According to HSE06, As on Si's site next to Zn on Si's site in diamond cubic Si (Fd-3m) (charge 0, spin 1/2, about Cs symmetry, nucleus: Si with 4 Si at 2.35 to 2.36 Å, 3.81 Å from the atom with the most spin, mean of 2 alike, the higher in isotropic coupling's size of 2 such) (remark: the isotropic part lacks core polarization) has a ²⁹Si HFC A<sub>xx</sub> (principal value of smallest magnitude) of -3.60 MHz, a middle principal silicon-29 HFC value by magnitude of -3.71 MHz and a largest-magnitude principal component of A(²⁹Si) of -12.0 MHz.
According to HSE06, the C-P pair (C<sub>Si</sub>–P<sub>Si</sub>) in beta-silicon nitride (charge 0, spin 1/2, about C1 symmetry, nucleus: Si with 4 N at 1.73 to 1.77 Å, 3.0 Å from the atom with the most spin) (remark: the isotropic part lacks core polarization) has a ²⁹Si HFC A<sub>xx</sub> (principal value of smallest magnitude) of -68.9 MHz, a middle principal silicon-29 HFC value by magnitude of -69.1 MHz and a largest-magnitude principal component of A(²⁹Si) of -81.0 MHz.
According to HSE06, a substitutional Mn impurity at the Si site (Mn<sub>Si</sub>) in 4H-silicon carbide (4H polytype, charge -2, spin 5/2, on the hexagonal site of Si, about C3v symmetry, nucleus: Si with 4 C at 1.82 to 1.90 Å, 3.08 Å from the atom with the most spin, mean of 3 alike) (remark: the isotropic part lacks core polarization) has a ²⁹Si HFC A<sub>xx</sub> (principal value of smallest magnitude) of -4.24 MHz, a middle principal silicon-29 HFC value by magnitude of -4.66 MHz and a largest-magnitude principal component of A(²⁹Si) of -5.90 MHz.
According to HSE06, Pt in an interstitial position (Pt<sub>i</sub>) in α-quartz silicon dioxide (charge +1, spin 1/2, about C2 symmetry, nucleus: Si with 4 O at 1.60 to 1.64 Å, 3.28 Å from the atom with the most spin, mean of 2 alike) (remark: the isotropic part lacks core polarization) has a ²⁹Si HFC A<sub>xx</sub> (principal value of smallest magnitude) of 1.44 MHz, a middle principal silicon-29 HFC value by magnitude of 2.39 MHz and a largest-magnitude principal component of A(²⁹Si) of 2.58 MHz.